Simulation summary

triclinic Ag$_2$CuPO$_4$ in #1 by r2SCAN shifted to the HSE06 gap => n (λ = 589 nm, E at 52° to a) 2.19, principal index of refraction at λ = 589 nm with vibration direction 18° from c 2.28, n (λ = 589 nm, E at 47° to a) 2.53
monoclinic Li$_3$Pm$_2$YS$_6$ in #12 by r2SCAN shifted to the HSE06 gap => refractive index at 589 nm normal to the ab plane 2.38, refractive index at 589 nm for light polarized along a 2.50, refractive index for 589 nm light polarised parallel to the b-axis 2.50